| Compound | Space group | Case | Method | Defect formation energy [eV] |
|---|---|---|---|---|
| monoclinic Cu2ThBa2Se5 | C2/m, No. 12 | neutral vacant copper site, 30-atom cell, μi = μi(pure element) | DFT-PBEsol | 0.73 |
| hexagonal AlCuY | P-62m, No. 189 | neutral vacant copper site (next to 6 Al and 3 Y), 27-atom cell, μi = μi(pure element) | DFT-r2SCAN | 1.57 |